Compound & Case & Method & Shortest bond from adsorbate Cl to surface Rh [Å] \\
\hline
Cl2 adsorbate on the clean (111) surface of rhodium & coverage 1.01 per nm², reacted: split into 2 × Cl (on Rh), 1 Cl-Cl bond opened & vdW-DF2 & 2.54 \\